Relaxed structures from a DFT study of the Ga vacancy at the P core of the Lomer edge dislocation in GaP (F-43m)

They can include metastable forms and reference structures, such as a clean host or a free molecule. Learned potentials proposed many of the starting structures, and made any amorphous part.

The defect in the dipole's cell (Ga279P280, charge +1), relaxed in r2SCAN:
559
Lattice="19.1433 -19.3605 -1.9294 19.1434 19.3605 1.9258 0 0 15.4207" pbc="T T T"
Ga 19.172 -17.301 -0.002
P 17.36 -15.869 -0.002
P 21.184 -15.918 -0.002
Ga 19.655 -11.768 -0.002
Ga 23.491 -11.8 -0.003
Ga 15.907 -11.669 -0.002
Ga 12.129 -11.522 -0.001
P 21.591 -10.381 -0.003
P 25.489 -10.449 -0.003
P 10.192 -10.271 -0.001
P 14.061 -10.279 -0.001
P 17.818 -10.334 -0.002
Ga 8.295 -6.416 -0.001
Ga 12.112 -6.424 -0.001
Ga 15.867 -6.314 -0.001
Ga 19.596 -6.207 -0.001
Ga 23.45 -6.196 -0.002
Ga 27.378 -6.119 -0.002
Ga 31.329 -6.125 -0.003
P 10.206 -5.163 -0.001
P 6.46 -5.027 0
P 13.949 -5.033 -0.001
P 17.653 -4.84 -0.001
P 21.475 -4.806 0.001
P 25.357 -4.756 -0.003
P 33.356 -4.773 -0.005
P 29.355 -4.649 -0.003
Ga 8.999 -1.191 -0.001
Ga 11.421 -1.191 0
Ga 5.332 -0.792 0
Ga 15.093 -0.792 0
Ga 1.483 -0.717 0
Ga 18.956 -0.702 0.003
Ga 35.9 -0.676 -0.003
Ga 31.984 -0.605 0.003
Ga 26.747 -0.544 0.026
Ga 22.873 -0.572 0.051
P 18.803 -18.648 1.927
Ga 21.396 -14.55 1.926
Ga 17.581 -14.507 1.926
P 23.404 -13.197 1.925
P 19.539 -13.137 1.925
P 15.828 -12.995 1.926
Ga 10.195 -8.977 1.925
Ga 14.058 -8.979 1.924
Ga 17.824 -8.991 1.926
Ga 21.597 -8.99 1.925
Ga 25.482 -9.018 1.925
Ga 29.349 -9.03 1.925
P 8.27 -7.709 1.926
P 12.13 -7.719 1.927
P 15.938 -7.634 1.926
P 19.69 -7.58 1.925
P 23.53 -7.601 1.925
P 27.417 -7.555 1.925
Ga 10.208 -3.884 1.928
Ga 6.581 -3.719 1.928
Ga 13.835 -3.722 1.928
Ga 17.465 -3.48 1.926
Ga 21.292 -3.425 1.925
Ga 25.221 -3.363 1.925
Ga 33.503 -3.386 1.925
Ga 29.362 -3.225 1.925
P 8.454 -2.43 1.927
P 11.964 -2.432 1.928
P 4.923 -2.13 1.928
P 15.494 -2.133 1.927
P 19.285 -2.057 1.926
P 23.159 -2.001 1.925
P 35.573 -2.036 1.925
P 27.149 -1.919 1.925
P 31.573 -1.94 1.925
Ga 7.862 1.832 1.927
Ga 12.566 1.829 1.927
Ga 3.889 2.013 1.928
Ga 16.554 2.015 1.927
Ga 20.457 2.078 1.926
Ga 34.53 2.113 1.924
P 27.672 2.389 1.925
Ga 24.498 2.58 1.923
Ga 31.032 2.552 1.925
P 10.21 2.986 1.927
P 5.991 3.332 1.927
P 14.437 3.329 1.927
P 18.408 3.444 1.926
P 22.251 3.551 1.926
P 32.943 3.781 1.924
P 29.204 3.93 1.925
Ga 8.265 7.42 1.927
Ga 12.141 7.417 1.926
Ga 16.056 7.556 1.926
Ga 19.883 7.598 1.926
Ga 23.616 7.714 1.924
Ga 27.402 7.84 1.924
P 10.204 8.888 1.926
P 14.06 8.907 1.926
P 17.951 8.978 1.926
P 21.713 9.04 1.925
P 25.473 9.091 1.925
Ga 23.688 13.048 1.925
Ga 16.116 13.148 1.925
Ga 19.97 13.136 1.926
P 18.095 14.531 1.925
P 21.904 14.518 1.926
Ga 25.543 4.977 3.611
Ga 12.114 -11.553 3.826
P 14.047 -10.295 3.838
P 21.475 -4.806 3.849
Ga 18.955 -0.703 3.85
Ga 22.873 -0.572 3.8
Ga 31.984 -0.604 3.847
Ga 26.747 -0.544 3.823
P 20.782 0.733 3.85
P 24.715 0.929 3.772
P 28.33 1.274 3.76
Ga 21.932 4.878 3.847
Ga 29.278 5.297 3.835
P 23.696 6.363 3.826
P 27.329 6.467 3.783
P 31.225 6.504 3.815
Ga 25.487 10.391 3.847
Ga 19.181 -17.301 3.855
P 17.375 -15.867 3.855
P 21.19 -15.918 3.854
Ga 19.655 -11.768 3.853
Ga 23.491 -11.8 3.853
Ga 15.905 -11.67 3.854
P 21.591 -10.381 3.853
P 25.49 -10.449 3.853
P 17.816 -10.334 3.853
Ga 8.295 -6.42 3.855
Ga 12.112 -6.426 3.855
Ga 15.867 -6.315 3.853
Ga 19.596 -6.207 3.852
Ga 23.45 -6.196 3.852
Ga 27.378 -6.119 3.852
Ga 31.329 -6.125 3.853
P 10.206 -5.166 3.855
P 6.462 -5.029 3.856
P 13.948 -5.035 3.855
P 17.653 -4.841 3.853
P 25.357 -4.756 3.852
P 33.356 -4.774 3.855
P 29.355 -4.649 3.853
Ga 8.999 -1.192 3.856
Ga 11.421 -1.193 3.856
Ga 5.332 -0.793 3.856
Ga 15.092 -0.794 3.854
Ga 1.484 -0.717 3.856
Ga 35.9 -0.676 3.852
P 7.431 0.514 3.856
P 12.992 0.512 3.856
P 3.528 0.666 3.856
P 16.9 0.666 3.854
P 34.074 0.781 3.854
P 30.55 1.279 3.857
Ga 10.205 4.453 3.854
Ga 6.15 4.717 3.855
Ga 14.258 4.713 3.853
Ga 18.148 4.808 3.851
Ga 33.039 5.09 3.859
P 8.245 5.974 3.854
P 12.163 5.972 3.854
P 16.143 6.16 3.853
P 19.986 6.236 3.856
Ga 14.073 10.337 3.854
Ga 17.957 10.364 3.856
Ga 21.729 10.368 3.857
P 16.027 11.749 3.855
P 23.609 11.732 3.853
P 12.141 11.801 3.854
P 19.865 11.771 3.857
Ga 18.288 15.902 3.855
Ga 22.101 15.874 3.855
P 20.283 17.294 3.854
P 23.171 -1.962 5.742
Ga 27.692 2.58 5.725
P 25.75 3.779 5.667
Ga 27.37 7.783 5.738
P 18.796 -18.647 5.781
Ga 17.592 -14.505 5.782
Ga 21.402 -14.549 5.782
P 23.408 -13.196 5.781
P 19.548 -13.134 5.782
P 15.842 -12.994 5.784
Ga 10.187 -9.008 5.764
Ga 14.052 -8.992 5.77
Ga 17.824 -8.991 5.78
Ga 21.598 -8.989 5.78
Ga 25.482 -9.016 5.78
Ga 29.35 -9.028 5.78
P 8.273 -7.722 5.778
P 12.12 -7.738 5.772
P 15.932 -7.641 5.776
P 19.69 -7.579 5.779
P 23.53 -7.599 5.78
P 27.417 -7.553 5.781
Ga 10.209 -3.887 5.784
Ga 6.581 -3.722 5.785
Ga 13.833 -3.728 5.785
Ga 17.465 -3.482 5.78
Ga 21.305 -3.406 5.76
Ga 33.497 -3.377 5.782
Ga 25.226 -3.338 5.766
Ga 29.363 -3.21 5.772
P 8.454 -2.434 5.783
P 11.964 -2.434 5.784
P 4.924 -2.132 5.784
P 15.492 -2.136 5.782
P 19.284 -2.054 5.777
P 35.571 -2.034 5.781
P 27.161 -1.884 5.76
P 31.57 -1.927 5.779
Ga 7.862 1.833 5.783
Ga 12.554 1.83 5.782
Ga 3.892 2.014 5.783
Ga 16.525 2.012 5.782
Ga 20.388 2.071 5.782
Ga 24.177 2.126 5.775
Ga 34.546 2.116 5.784
Ga 31.023 2.574 5.795
P 10.207 2.986 5.782
P 5.993 3.333 5.783
P 14.422 3.33 5.781
P 18.369 3.443 5.78
P 22.192 3.504 5.771
P 32.96 3.769 5.785
P 29.356 4.099 5.78
Ga 8.266 7.42 5.782
Ga 12.143 7.417 5.782
Ga 16.061 7.555 5.782
Ga 19.89 7.593 5.786
Ga 23.656 7.676 5.776
P 10.205 8.887 5.782
P 14.063 8.906 5.782
P 17.959 8.975 5.784
P 21.74 9.01 5.774
P 29.314 9.049 5.751
P 25.48 9.082 5.767
Ga 23.69 13.045 5.782
Ga 16.117 13.148 5.784
Ga 19.971 13.136 5.785
P 18.096 14.531 5.784
P 21.906 14.516 5.783
Ga 19.178 -17.301 7.709
P 17.372 -15.867 7.709
P 21.189 -15.918 7.708
Ga 19.661 -11.764 7.709
Ga 23.494 -11.797 7.709
Ga 15.915 -11.665 7.71
Ga 12.143 -11.521 7.71
P 21.596 -10.377 7.71
P 25.491 -10.446 7.709
P 10.197 -10.281 7.71
P 14.071 -10.273 7.71
P 17.825 -10.328 7.711
Ga 8.299 -6.432 7.71
Ga 12.103 -6.449 7.709
Ga 15.862 -6.325 7.708
Ga 19.599 -6.199 7.701
Ga 23.451 -6.185 7.703
Ga 27.378 -6.111 7.705
Ga 31.326 -6.12 7.706
P 10.206 -5.173 7.709
P 6.465 -5.038 7.71
P 13.939 -5.049 7.709
P 17.647 -4.845 7.706
P 21.478 -4.791 7.694
P 33.354 -4.769 7.709
P 25.358 -4.741 7.698
P 29.353 -4.639 7.704
Ga 8.997 -1.193 7.709
Ga 11.418 -1.193 7.71
Ga 5.33 -0.792 7.71
Ga 15.085 -0.795 7.709
Ga 1.479 -0.715 7.711
Ga 18.94 -0.708 7.707
Ga 22.828 -0.65 7.702
Ga 35.884 -0.671 7.708
Ga 26.772 -0.566 7.706
Ga 31.936 -0.575 7.706
P 7.429 0.514 7.71
P 12.987 0.513 7.709
P 3.525 0.666 7.711
P 16.889 0.665 7.709
P 20.765 0.721 7.706
P 24.657 0.805 7.705
P 34.055 0.785 7.708
P 28.223 1.3 7.676
P 30.465 1.288 7.705
Ga 10.206 4.453 7.71
Ga 6.153 4.717 7.71
Ga 14.259 4.714 7.709
Ga 18.154 4.808 7.709
Ga 21.963 4.85 7.704
Ga 25.655 5.079 7.665
Ga 33.052 5.091 7.713
Ga 29.348 5.355 7.71
P 8.247 5.975 7.71
P 12.164 5.973 7.71
P 16.147 6.159 7.709
P 20.009 6.22 7.708
P 23.721 6.351 7.699
P 27.412 6.55 7.696
P 31.28 6.556 7.702
Ga 14.075 10.337 7.71
Ga 21.741 10.35 7.706
Ga 17.961 10.361 7.712
Ga 25.494 10.375 7.703
P 16.03 11.747 7.712
P 23.617 11.72 7.705
P 12.142 11.802 7.71
P 19.876 11.76 7.708
Ga 18.286 15.905 7.711
Ga 22.102 15.872 7.711
P 20.283 17.293 7.71
P 18.796 -18.648 9.635
Ga 17.592 -14.505 9.635
Ga 21.402 -14.55 9.636
P 23.408 -13.196 9.636
P 19.548 -13.135 9.636
P 15.842 -12.994 9.635
Ga 14.054 -8.99 9.649
Ga 17.829 -8.983 9.638
Ga 21.6 -8.981 9.636
Ga 25.482 -9.01 9.636
Ga 29.348 -9.025 9.635
P 8.274 -7.721 9.642
P 12.121 -7.737 9.647
P 15.933 -7.638 9.642
P 19.696 -7.566 9.637
P 23.532 -7.588 9.636
P 27.416 -7.546 9.635
Ga 10.207 -3.888 9.635
Ga 6.58 -3.722 9.635
Ga 13.831 -3.729 9.633
Ga 17.46 -3.483 9.634
Ga 21.286 -3.433 9.635
Ga 25.221 -3.355 9.635
Ga 33.49 -3.371 9.635
Ga 29.358 -3.214 9.635
P 8.452 -2.434 9.635
P 11.962 -2.434 9.636
P 4.923 -2.132 9.636
P 15.488 -2.137 9.634
P 19.278 -2.06 9.635
P 23.146 -2.01 9.635
P 35.567 -2.033 9.634
P 27.154 -1.912 9.635
P 31.559 -1.922 9.635
Ga 7.862 1.832 9.637
Ga 12.552 1.83 9.637
Ga 3.891 2.013 9.638
Ga 16.521 2.012 9.636
Ga 20.38 2.063 9.636
Ga 24.164 2.13 9.636
Ga 34.538 2.119 9.635
Ga 27.689 2.573 9.635
Ga 31 2.566 9.635
P 10.206 2.986 9.637
P 5.992 3.332 9.637
P 14.42 3.33 9.637
P 18.366 3.441 9.636
P 22.184 3.497 9.636
P 25.752 3.775 9.636
P 32.944 3.763 9.635
P 29.347 4.107 9.636
Ga 8.267 7.422 9.638
Ga 12.144 7.418 9.637
Ga 16.062 7.555 9.637
Ga 19.898 7.585 9.637
Ga 23.654 7.673 9.636
Ga 27.402 7.831 9.636
P 10.206 8.89 9.638
P 14.064 8.907 9.637
P 17.964 8.97 9.637
P 21.743 9.009 9.636
P 25.481 9.084 9.636
Ga 23.694 13.036 9.636
Ga 19.975 13.13 9.637
Ga 16.115 13.151 9.638
P 18.099 14.528 9.637
P 21.91 14.51 9.636
Ga 10.187 -9.008 9.656
Ga 19.182 -17.302 11.562
P 17.376 -15.868 11.562
P 21.191 -15.918 11.563
Ga 19.656 -11.766 11.563
Ga 23.491 -11.798 11.563
Ga 15.907 -11.668 11.563
Ga 12.115 -11.553 11.592
P 21.592 -10.378 11.562
P 25.49 -10.446 11.562
P 14.048 -10.294 11.58
P 17.818 -10.33 11.563
Ga 8.295 -6.42 11.565
Ga 12.113 -6.426 11.565
Ga 15.869 -6.313 11.566
Ga 19.602 -6.198 11.571
Ga 23.452 -6.185 11.568
Ga 27.378 -6.11 11.566
Ga 31.325 -6.119 11.564
P 10.206 -5.166 11.564
P 6.461 -5.029 11.564
P 13.949 -5.034 11.564
P 17.654 -4.837 11.566
P 21.48 -4.791 11.577
P 33.353 -4.769 11.56
P 25.359 -4.74 11.572
P 29.353 -4.639 11.567
Ga 8.997 -1.194 11.563
Ga 11.418 -1.194 11.563
Ga 5.33 -0.793 11.564
Ga 15.084 -0.796 11.563
Ga 1.479 -0.716 11.564
Ga 18.94 -0.709 11.564
Ga 22.828 -0.65 11.569
Ga 35.885 -0.672 11.561
Ga 26.772 -0.566 11.565
Ga 31.936 -0.576 11.564
P 7.429 0.514 11.564
P 12.986 0.512 11.563
P 3.525 0.665 11.565
P 16.889 0.664 11.563
P 20.765 0.721 11.565
P 24.657 0.805 11.566
P 34.055 0.784 11.561
P 28.223 1.3 11.595
P 30.465 1.287 11.565
Ga 10.206 4.453 11.565
Ga 6.153 4.717 11.565
Ga 14.259 4.713 11.565
Ga 18.154 4.807 11.564
Ga 21.963 4.849 11.569
Ga 25.655 5.078 11.608
Ga 33.052 5.091 11.557
Ga 29.348 5.355 11.561
P 8.247 5.975 11.565
P 12.164 5.972 11.565
P 16.147 6.159 11.564
P 20.009 6.22 11.565
P 23.721 6.35 11.572
P 27.412 6.55 11.576
P 31.28 6.555 11.568
Ga 14.073 10.339 11.564
Ga 21.741 10.349 11.566
Ga 17.96 10.361 11.562
Ga 25.495 10.375 11.569
P 16.03 11.748 11.564
P 23.617 11.72 11.567
P 12.14 11.806 11.565
P 19.875 11.76 11.565
Ga 18.283 15.906 11.562
Ga 22.1 15.872 11.562
P 20.282 17.293 11.562
P 18.802 -18.648 13.491
Ga 21.396 -14.55 13.491
Ga 17.581 -14.507 13.49
P 23.404 -13.197 13.49
P 19.54 -13.137 13.491
P 15.829 -12.995 13.491
Ga 10.195 -8.977 13.494
Ga 14.058 -8.978 13.494
Ga 17.824 -8.99 13.492
Ga 21.598 -8.989 13.491
Ga 25.482 -9.016 13.491
Ga 29.348 -9.028 13.49
P 8.27 -7.709 13.493
P 12.13 -7.719 13.492
P 15.938 -7.633 13.493
P 19.691 -7.579 13.492
P 23.53 -7.599 13.49
P 27.416 -7.553 13.49
Ga 10.208 -3.884 13.492
Ga 6.58 -3.719 13.492
Ga 13.836 -3.721 13.492
Ga 17.467 -3.478 13.494
Ga 21.306 -3.406 13.512
Ga 33.497 -3.378 13.488
Ga 25.227 -3.338 13.505
Ga 29.363 -3.21 13.498
P 8.453 -2.431 13.492
P 11.964 -2.431 13.492
P 4.923 -2.13 13.493
P 15.495 -2.131 13.492
P 19.286 -2.052 13.496
P 23.171 -1.962 13.529
P 35.571 -2.034 13.489
P 27.161 -1.884 13.511
P 31.57 -1.928 13.491
Ga 7.862 1.831 13.492
Ga 12.554 1.829 13.492
Ga 3.893 2.013 13.492
Ga 16.525 2.011 13.491
Ga 20.388 2.071 13.49
Ga 24.178 2.126 13.496
Ga 34.546 2.116 13.485
Ga 27.691 2.581 13.545
Ga 31.023 2.573 13.475
P 10.206 2.986 13.492
P 5.993 3.332 13.492
P 14.422 3.329 13.492
P 18.369 3.442 13.493
P 22.192 3.503 13.502
P 32.96 3.769 13.485
P 29.356 4.099 13.491
Ga 8.265 7.421 13.492
Ga 12.143 7.418 13.492
Ga 16.06 7.555 13.492
Ga 19.89 7.593 13.487
Ga 23.657 7.675 13.497
Ga 27.37 7.782 13.535
P 10.205 8.889 13.492
P 14.063 8.907 13.492
P 17.959 8.975 13.49
P 21.74 9.009 13.498
P 29.313 9.048 13.521
P 25.48 9.082 13.505
Ga 23.69 13.046 13.49
Ga 19.97 13.137 13.488
Ga 16.114 13.151 13.49
P 18.095 14.532 13.489
P 21.905 14.516 13.49
P 25.75 3.78 13.606
P 7.43 0.515 15.42
P 12.992 0.513 15.419
P 3.527 0.666 15.421
P 16.901 0.667 15.419
P 20.783 0.734 15.423
P 34.074 0.78 15.415
P 30.55 1.278 15.413
Ga 10.205 4.452 15.42
Ga 6.15 4.717 15.42
Ga 14.258 4.713 15.42
Ga 18.148 4.807 15.421
Ga 21.932 4.879 15.425
Ga 33.04 5.09 15.41
Ga 29.278 5.297 15.436
P 8.245 5.975 15.42
P 12.163 5.972 15.42
P 16.142 6.159 15.42
P 19.985 6.236 15.416
P 23.699 6.361 15.446
Ga 14.072 10.337 15.419
Ga 17.956 10.364 15.417
Ga 21.729 10.368 15.414
Ga 25.487 10.391 15.424
P 16.027 11.749 15.418
P 23.609 11.732 15.418
P 12.14 11.803 15.419
P 19.865 11.771 15.416
Ga 18.285 15.905 15.418
Ga 22.1 15.874 15.418
P 20.282 17.295 15.419
P 24.715 0.927 15.498
P 28.33 1.274 15.51
P 27.327 6.464 15.488
P 31.225 6.504 15.455
Ga 25.543 4.969 15.67
